First-principles data

formula  space group  case  method  remark  result
ordered Si0.5Ge0.3Sn0.2  Cm  +1.5% strain along [001], no Poisson relaxation  GFN1-xTB (tight binding)  -  strain energy 2.337 meV atom⁻¹; σ (uniaxial, tension positive) 2.023 GPa
Ca2TiSnPN3  Pm  +2.4% (001) biaxial strain, out-of-plane dimension fixed  r2SCAN  -  strain energy 13.01 meV atom⁻¹; mean in-plane stress σ∥ (positive = tensile) 5.679 GPa
L10 NiFe  P4/mmm  +2.25% shear strain between [001] and [100]  PET-OMat-S (machine-learned potential)  -  strain energy 2.168 meV atom⁻¹; shearing stress (τ) 2.751 GPa
CaH2  Fm-3m  +1% (001) biaxial strain, out-of-plane dimension fixed  LDA  -  strain energy 0.757 meV atom⁻¹; mean in-plane stress σ∥ (positive = tensile) 1.228 GPa
HfZr5GaSb2  Amm2  biaxial ε∥ = -2%, (001) plane  PET-OMAD-S (machine-learned potential)  -  strain energy 9.103 meV atom⁻¹; mean in-plane stress σ∥ (positive = tensile) -3.546 GPa
TlGaSSe  P6_3mc  +3.6% strain along [11-20], no Poisson relaxation  rev-vdW-DF2  -  strain energy 6.110 meV atom⁻¹; σ (uniaxial, tension positive) 2.100 GPa
4H-Ge  P6_3/mmc  uniaxially strained by +1% along [0001]  PET-MAD-S 1.6 (machine-learned potential)  -  strain energy 0.918 meV atom⁻¹; σ (uniaxial, tension positive) 1.214 GPa
UBi2O6  P-3m1  +1.5% (0001) biaxial strain, out-of-plane dimension fixed  PBEsol+SOC  -  strain energy 6.758 meV atom⁻¹; mean in-plane stress σ∥ (positive = tensile) 5.073 GPa
Mg2PdAl  P4/mmm  uniaxially strained by -3.6% along [100]  MACE-MPA-0 (machine-learned potential)  -  strain energy 2.839 meV atom⁻¹; σ (uniaxial, tension positive) -1.328 GPa
ZrPtSi  Pnma  uniaxially strained by +1% along [001]  PBEsol  -  strain energy 1.460 meV atom⁻¹; σ (uniaxial, tension positive) 2.905 GPa
CoIn8  P-62m  -1.5% biaxial strain in the (0001) plane  r2SCAN  doubtful  strain energy 2.986 meV atom⁻¹
Sc2AsTe  R-3m  uniaxially strained by +2% along [11-20]  CHGNet 0.3.0 (machine-learned potential)  -  strain energy 1.025 meV atom⁻¹; σ (uniaxial, tension positive) 0.676 GPa